Simulation summary

cubic SrZrO3 (space group Pm-3m), at p = 5 GPa by PET-MAD-S 1.6 (machine-learned potential) => lowest optical phonon at the zone centre (negative if imaginary) -62.56 cm⁻¹
tetragonal Pb2FeTaO6 (space group P4/mmm) by PBEsol (remark: not the ground state) => lowest optical phonon at the zone centre (negative if imaginary) -43.78 cm⁻¹
orthorhombic Ba2FeSnO6 (space group Cmmm) by PET-OMat-S (machine-learned potential) (remark: doubtful) => lowest optical phonon at the zone centre (negative if imaginary) 94.21 cm⁻¹
cubic Cs2RbYCl6 (space group Fm-3m) by PBE => lowest optical phonon at the zone centre (negative if imaginary) -46.51 cm⁻¹, mean electronic relative permittivity 2.468, long-wavelength refractive index (mean over directions) 1.571, birefringence (extraordinary less ordinary index) 0.000
rhombohedral In2Ga5P7 (space group R3m) by PET-OMAD-S+D3(BJ) (machine-learned potential) => lowest optical phonon at the zone centre (negative if imaginary) 33.90 cm⁻¹
trigonal Y2S2Se (space group P-3m1) by PET-OMat-S+D3(BJ) (machine-learned potential) => lowest optical phonon at the zone centre (negative if imaginary) -41.74 cm⁻¹
Al2PAs (space group R3m), +1% biaxial strain in the (0001) plane, other dimensions held by PBEsol => lowest optical phonon at the zone centre (negative if imaginary) 87.28 cm⁻¹, mean electronic relative permittivity 8.977
TiTaNb2Rh4 (space group Amm2) by PET-OMat-S (machine-learned potential) => lowest optical phonon at the zone centre (negative if imaginary) 94.48 cm⁻¹
NaCl-type CsF, (001)-plane biaxial strain: +3% by PBEsol => lowest optical phonon at the zone centre (negative if imaginary) 78.24 cm⁻¹
tetragonal Mn2OSe (space group P-4m2) by PBEsol => lowest optical phonon at the zone centre (negative if imaginary) 90.46 cm⁻¹
4H-CdI2 by PBE+D3(BJ) => lowest optical phonon at the zone centre (negative if imaginary) 15.93 cm⁻¹, mean electronic relative permittivity 5.447, long-wavelength refractive index (mean over directions) 2.334, birefringence (extraordinary less ordinary index) -0.160; vs observed: CdI2 (phase not stated): electronic permittivity = 4.6 (in the basal plane, infrared reflectivity), refractive index = 2.7 (at 600 nm), size of the birefringence = 0.2 (single crystal, at 650 nm, approximate, uniaxial negative)
wurtzite InSb, under uniaxial strain of +1.6% in the [1-100] direction by PET-OMat-S (machine-learned potential) => lowest optical phonon at the zone centre (negative if imaginary) 31.17 cm⁻¹
trigonal Pb3Ge2Si (space group P3m1) by MACE-MPA-0 (machine-learned potential) => lowest optical phonon at the zone centre (negative if imaginary) 25.38 cm⁻¹
NbSSe (space group P63mc) by PBE+D3(BJ) => lowest optical phonon at the zone centre (negative if imaginary) 18.87 cm⁻¹
osbornite (TiN), under uniaxial strain of +1% in the [110] direction by MEAM (force field) => lowest optical phonon at the zone centre (negative if imaginary) 533.8 cm⁻¹
GeSe2, nanosheet by PW91 => lowest optical phonon at the zone centre (negative if imaginary) 103.1 cm⁻¹
Li2NiIn (space group F-43m) by r²SCAN => lowest optical phonon at the zone centre (negative if imaginary) 154.1 cm⁻¹
monoclinic AgCrZrTe4 (space group P2/m) by SevenNet-l3i5 (machine-learned potential) => lowest optical phonon at the zone centre (negative if imaginary) 25.17 cm⁻¹
trigonal CuZnO2 (space group P3m1) by r²SCAN => lowest optical phonon at the zone centre (negative if imaginary) 79.34 cm⁻¹
hcp Re (space group P63/mmc), +1.6% uniaxial strain along [1-100], other dimensions held by PET-OMat-S (machine-learned potential) => lowest optical phonon at the zone centre (negative if imaginary) 103.9 cm⁻¹
orthorhombic GeHf2O6 (space group C222), (100)-plane biaxial strain: +1% by PBE => lowest optical phonon at the zone centre (negative if imaginary) 29.44 cm⁻¹, mean electronic relative permittivity 2.632, long-wavelength refractive index (mean over directions) 1.622
rock salt BaS, (001) in-plane biaxial strain of +1.5%, no out-of-plane cell relaxation by PBEsol => lowest optical phonon at the zone centre (negative if imaginary) 129.2 cm⁻¹, mean electronic relative permittivity 4.979; vs observed: unstrained BaS (rock-salt, Fm-3m): electronic permittivity = 4.64
hexagonal Sc6VTe2 (space group P-62m) by MACE-MPA-0 (machine-learned potential) => lowest optical phonon at the zone centre (negative if imaginary) 77.20 cm⁻¹
tetragonal PbTiO2Te (space group P4/mmm) by SevenNet-l3i5 (machine-learned potential) => lowest optical phonon at the zone centre (negative if imaginary) -516.0 cm⁻¹
rock-salt SrO (space group Fm-3m), +2% uniaxial strain along [001] by PBEsol => lowest optical phonon at the zone centre (negative if imaginary) 155.6 cm⁻¹, mean electronic relative permittivity 3.880; vs observed: unstrained SrO (NaCl type, Fm-3m): electronic permittivity = 3.31
Bi2S3, nanosheet by LDA => lowest optical phonon at the zone centre (negative if imaginary) 34.84 cm⁻¹
K4PtNiH4 (space group P4/mmm) by MACE-MPA-0+D3(BJ) (machine-learned potential) => lowest optical phonon at the zone centre (negative if imaginary) 32.19 cm⁻¹
trigonal V2WHfN4 (space group P3m1) by PET-OMat-S (machine-learned potential) => lowest optical phonon at the zone centre (negative if imaginary) 59.34 cm⁻¹
trigonal InGaN2 (space group P3m1), +1.2% [0001]/[1-100] shear strain by PET-OMat-S+D3(BJ) (machine-learned potential) => lowest optical phonon at the zone centre (negative if imaginary) 108.0 cm⁻¹
trigonal WSSe (space group P-3m1), under uniaxial strain of -0.75% in the [11-20] direction by optB88-vdW => lowest optical phonon at the zone centre (negative if imaginary) 22.98 cm⁻¹
trigonal SnSi3 (space group P3m1), at p = 2 GPa by GFN1-xTB (tight binding) => lowest optical phonon at the zone centre (negative if imaginary) 47.06 cm⁻¹
rhombohedral NiAg (space group R-3m) by PET-OMat-S (machine-learned potential) => lowest optical phonon at the zone centre (negative if imaginary) 109.2 cm⁻¹